{"formula": "Ir2Cu3", "sg": "R-3m", "case": "(10-11) surface, 6.9 Å film", "xc": "LDA", "density of states within about 0.2 eV of the Fermi energy [states/eV per atom]": 0.737}
{"formula": "Ni₃Rh", "sg": "P6₃/mmc, no. 194", "xc": "TM", "density of states within about 0.2 eV of the Fermi energy [states/eV per atom]": 1.500, "spin polarization near the Fermi level [%]": -71.04, "largest on-site spin moment [Bohr magnetons]": 0.833}
{"formula": "Sr₂Zn₂GeSn", "sg": "P6̄m2, no. 187", "case": "(112̄0)-oriented surface, 6.7 Å thick layer", "xc": "LDA", "density of states within about 0.2 eV of the Fermi energy [states/eV per atom]": 0.551}
{"formula": "ZrPdNiSn", "sg": "F-43m", "case": "(110) surface, 6.8 Å film", "xc": "PBEsol", "density of states within about 0.2 eV of the Fermi energy [states/eV per atom]": 0.821}
{"formula": "Zr4TaS10", "sg": "C2/m", "case": "sheet, 2 layers", "xc": "HSE06+D3(BJ)", "density of states within about 0.2 eV of the Fermi energy [states/eV per atom]": 0.200}
{"formula": "CoMnB₂", "sg": "Pmc2₁, no. 26", "case": "(0 1 0)-oriented surface, 7.9 Å thick layer", "xc": "r2SCAN", "density of states within about 0.2 eV of the Fermi energy [states/eV per atom]": 0.249, "spin polarization near the Fermi level [%]": 24.27, "largest on-site spin moment [Bohr magnetons]": 3.634}
{"formula": "AlHf₂B₆", "case": "(101̄0) thin film, thickness ≈ 9 Å, indexed as {11-20} in the underlying hexagonal cell, Ti substituted for the outermost Hf", "xc": "HSE06", "density of states within about 0.2 eV of the Fermi energy [states/eV per atom]": 0.347}
{"formula": "CuMgCa", "sg": "P4/nmm, no. 129", "xc": "PBEsol", "density of states within about 0.2 eV of the Fermi energy [states/eV per atom]": 0.613}
{"formula": "ScPd6Ga2", "sg": "C2/m", "case": "(100) surface, 7.6 Å film", "xc": "HSE06", "density of states within about 0.2 eV of the Fermi energy [states/eV per atom]": 0.396}
{"formula": "Cu₇Ag", "sg": "P4/mmm, no. 123", "case": "(1 1 0)-oriented surface, 5.5 Å thick layer", "xc": "r2SCAN", "remark": "doubtful", "density of states within about 0.2 eV of the Fermi energy [states/eV per atom]": 0.302}
{"formula": "La2IrAg", "sg": "R-3m", "case": "(11-20) surface, 4.2 Å film", "xc": "r2SCAN", "density of states within about 0.2 eV of the Fermi energy [states/eV per atom]": 0.665}
{"formula": "Sn₃Ni₂", "sg": "R3̄c, no. 167", "case": "(101̄1)-oriented surface, 10.5 Å thick layer", "xc": "EV93", "density of states within about 0.2 eV of the Fermi energy [states/eV per atom]": 0.518}
{"formula": "GaSc₃O", "sg": "P6₃/mmc, no. 194", "case": "(101̄0)-oriented surface, 21.0 Å thick layer", "xc": "LDA", "density of states within about 0.2 eV of the Fermi energy [states/eV per atom]": 1.051}
{"formula": "ZrCo2Ni4", "sg": "I4/mmm", "case": "(101) surface, 7.3 Å film", "xc": "AM05", "density of states within about 0.2 eV of the Fermi energy [states/eV per atom]": 1.300, "spin polarization near the Fermi level [%]": -55.99, "largest on-site spin moment [Bohr magnetons]": 1.601}
{"formula": "CuPdMg₃", "sg": "Cmcm, no. 63", "case": "(1 0 0)-oriented surface, 8.9 Å thick layer", "xc": "HSE06", "density of states within about 0.2 eV of the Fermi energy [states/eV per atom]": 0.350}
{"formula": "IrY₂Si₂", "sg": "C2/m, no. 12", "xc": "r2SCAN+SOC", "density of states within about 0.2 eV of the Fermi energy [states/eV per atom]": 0.597}